First-principles data

When interstitial C at the hcp Ru (12 -10 -2 3)/(-4 -6 10 13) asymmetric 53° boundary (site ranked 50 of 123 from the most stable by a learned potential, 0.77 solute atoms per nm²) is calculated with PBEsol (remark: not checked against measurements), the segregation energy relative to the most stable bulk Ru site (negative = bound) is -0.47 eV.